Simulation summary

According to r2SCAN+rVV10 + harmonic transition-state theory on rescaled r2SCAN geometries and vibrations, interstitial O (O$_{\mathrm{i}}$) diffusion in cubic Cu in Fm-3m (in 1 bar H$_2$O + 1 bar H$_2$, dilute limit assumed, compound phases excluded) (remark: the same calculation in r2SCAN missed its lab check on diffusivities) has a base-10 logarithm of the permeability in atoms per meter per second at 100 °C of -19.7, a base-10 logarithm of the permeability in atoms per meter per second at 400 °C of -1.7 and a base-10 logarithm of the permeability in atoms per meter per second at 800 °C of 6.7.

At the r2SCAN+rVV10 + harmonic transition-state theory on rescaled r2SCAN geometries and vibrations level, interstitial F (F$_{\mathrm{i}}$) diffusion in tetragonal TiAl in P4/mmm (parallel to [001], where diffusion is fastest, HF and H$_2$ partial pressures of 1 bar each, dilute-solution approximation, ignoring compound formation) (remark: not checked against measurements; run without spin, though r2SCAN would give the crystal moments) shows a base-10 logarithm of the permeability in atoms per meter per second at 100 °C of 0.2, a base-10 logarithm of the permeability in atoms per meter per second at 400 °C of 8.2 and a base-10 logarithm of the permeability in atoms per meter per second at 800 °C of 12.0.